First-principles data

r²SCAN+rVV10 predicts that CuInZrTe4 (space group P4122, #91) has a ρ of 6.30 g cm⁻³, an energy relative to competing phases of 84 meV atom⁻¹, a cohesive energy (E_coh) of 3.81 eV per atom and a DOS at the Fermi level of 0.05 per eV per atom. DFT (r2SCAN) predicts that PdAgGa2 (space group C2/m, #12) has a ρ of 8.92 g cm⁻³, an energy relative to competing phases of 25 meV atom⁻¹, a cohesive energy (E_coh) of 3.48 eV per atom and a DOS at the Fermi level of 0.21 per eV per atom. r²SCAN+rVV10 gives K5NaHg3PbSn2 (space group Amm2, #38) a ρ of 4.95 g cm⁻³, an energy relative to competing phases of 27 meV atom⁻¹, a cohesive energy (E_coh) of 1.78 eV per atom and a DOS at the Fermi level of 0.03 per eV per atom. DFT (r2SCAN) gives NaCoH4 (space group P4/mmm, #123) a ρ of 2.97 g cm⁻³, an energy relative to competing phases of 151 meV atom⁻¹ and a cohesive energy (E_coh) of 2.55 eV per atom. r²SCAN+rVV10 gives ScAs3Se6 (space group P21/m) a ρ of 4.95 g cm⁻³, an energy relative to competing phases of 34 meV atom⁻¹ and a cohesive energy (E_coh) of 3.52 eV per atom. DFT (r2SCAN) gives Ni3Ga2Ge (space group P212121, #19) a ρ of 8.73 g cm⁻³, an energy relative to competing phases of 27 meV atom⁻¹, a cohesive energy (E_coh) of 4.25 eV per atom and a DOS at the Fermi level of 0.31 per eV per atom. DFT (r2SCAN) gives Nb3C3Sb (space group Cm, #8) a ρ of 7.49 g cm⁻³, an energy relative to competing phases of 474 meV atom⁻¹, a cohesive energy (E_coh) of 6.46 eV per atom and a DOS at the Fermi level of 0.41 per eV per atom. DFT (r2SCAN) predicts that Fe4Ni2Pt (space group P4/mmm, #123) has a ρ of 10.49 g cm⁻³, an energy relative to competing phases of 35 meV atom⁻¹, a cohesive energy (E_coh) of 4.95 eV per atom and a DOS at the Fermi level of 0.70 per eV per atom. r²SCAN+rVV10 gives V2MoS6 (space group P63/mmc) (no spin) a ρ of 4.11 g cm⁻³, a cohesive energy (E_coh) of 4.82 eV per atom and a DOS at the Fermi level of 0.731 per eV per atom. DFT (r2SCAN) gives Ca3LaGaSb4 (space group C2/m, #12) a ρ of 4.84 g cm⁻³, an energy relative to competing phases of 52 meV atom⁻¹, a cohesive energy (E_coh) of 3.64 eV per atom and a DOS at the Fermi level of 0.03 per eV per atom. r²SCAN+U predicts that Li2FeF4 (space group Pbam, #55) has a ρ of 3.23 g cm⁻³ and an energy relative to competing phases of 31 meV atom⁻¹. DFT (r2SCAN) predicts that TaRe2C2 (space group R-3m) has a ρ of 16.73 g cm⁻³, an energy relative to competing phases of 185 meV atom⁻¹, a cohesive energy (E_coh) of 7.81 eV per atom and a DOS at the Fermi level of 0.33 per eV per atom. DFT (r2SCAN) predicts that Pr2Cd6O8(O2) (space group C2/m, #12) has a ρ of 6.71 g cm⁻³ and an energy relative to competing phases of 57 meV atom⁻¹. r²SCAN+rVV10 gives CuNbCO5 (space group P21/c, #14) a ρ of 4.85 g cm⁻³ and a cohesive energy (E_coh) of 5.93 eV per atom. r²SCAN+U predicts that Y2Cu2O5 (space group P21/m, #11) has a ρ of 5.14 g cm⁻³ and an energy relative to competing phases of 65 meV atom⁻¹. DFT (r2SCAN) gives BaAu3GaS4 (space group P-1, #2) a ρ of 6.57 g cm⁻³, an energy relative to competing phases of 51 meV atom⁻¹ and a cohesive energy (E_coh) of 3.83 eV per atom. DFT (r2SCAN) gives BaFeTe3 (space group P21/c, #14) a ρ of 5.76 g cm⁻³, an energy relative to competing phases of 93 meV atom⁻¹ and a cohesive energy (E_coh) of 3.52 eV per atom. r²SCAN+rVV10 gives ScPtGe3As9 (space group Pm, #6) a ρ of 5.94 g cm⁻³, a cohesive energy (E_coh) of 3.84 eV per atom and a DOS at the Fermi level of 0.134 per eV per atom. r²SCAN+rVV10 gives ordered In0.5Ga1.5S3 (space group P21, #4) a ρ of 3.83 g cm⁻³, an energy relative to competing phases of 13 meV atom⁻¹ and a cohesive energy (E_coh) of 3.82 eV per atom. DFT (r2SCAN) gives CuMn4GaSe8 (space group F-43m, #216) a ρ of 5.47 g cm⁻³, an energy relative to competing phases of 20 meV atom⁻¹, a cohesive energy (E_coh) of 3.56 eV per atom and a DOS at the Fermi level of 0.37 per eV per atom. r²SCAN+rVV10 gives ZnRh2SiS6 (space group I41/amd, #141) a ρ of 4.57 g cm⁻³, an energy relative to competing phases of 4 meV atom⁻¹ and a cohesive energy (E_coh) of 4.40 eV per atom. r²SCAN+rVV10 gives Zr2O3(CO3) (space group P21/c, #14) a ρ of 4.89 g cm⁻³, an energy relative to competing phases of 1 meV atom⁻¹ and a cohesive energy (E_coh) of 7.08 eV per atom. DFT (r2SCAN) predicts that Ta4O5 (space group P42/nmc, #137) has a ρ of 12.59 g cm⁻³, an energy relative to competing phases of -22 meV atom⁻¹, a cohesive energy (E_coh) of 7.54 eV per atom and a DOS at the Fermi level of 0.15 per eV per atom. DFT (r2SCAN) gives SrBeO2 (space group P3121, #152) a ρ of 4.49 g cm⁻³, an energy relative to competing phases of 42 meV atom⁻¹ and a cohesive energy (E_coh) of 5.76 eV per atom. r²SCAN+U gives CoIrO3 (space group P-1, #2) a ρ of 8.59 g cm⁻³ and an energy relative to competing phases of 135 meV atom⁻¹. r²SCAN+U predicts that Cu5Co13O24 (space group P1, #1) has a ρ of 6.10 g cm⁻³. DFT (r2SCAN) predicts that ErFe4Si2 (space group Pnnm) has a ρ of 7.57 g cm⁻³, an energy relative to competing phases of 15 meV atom⁻¹ and a DOS at the Fermi level of 0.41 per eV per atom. r²SCAN+rVV10 gives SnNbO3 (space group Fd-3m, #227) a ρ of 5.94 g cm⁻³, an energy relative to competing phases of 158 meV atom⁻¹, a cohesive energy (E_coh) of 5.97 eV per atom and a DOS at the Fermi level of 0.41 per eV per atom. r²SCAN+rVV10 predicts that ordered LaSb0.8P0.2 (space group P-3m1, #164) has a ρ of 6.05 g cm⁻³, an energy relative to competing phases of 20 meV atom⁻¹, a cohesive energy (E_coh) of 5.15 eV per atom and a DOS at the Fermi level of 0.08 per eV per atom. DFT (r2SCAN) predicts that AuGaHfO3 (space group R-3m) has a ρ of 9.71 g cm⁻³, an energy relative to competing phases of 262 meV atom⁻¹, a cohesive energy (E_coh) of 5.77 eV per atom and a DOS at the Fermi level of 0.06 per eV per atom. DFT (r2SCAN) predicts that Cs2SrSnI6 (space group P21/m, #11) has a ρ of 4.37 g cm⁻³, an energy relative to competing phases of 1 meV atom⁻¹ and a cohesive energy (E_coh) of 2.89 eV per atom. DFT (r2SCAN) predicts that Na3HfRuO6 (space group R-3c, #167) has a ρ of 5.30 g cm⁻³, an energy relative to competing phases of 130 meV atom⁻¹ and a cohesive energy (E_coh) of 5.06 eV per atom.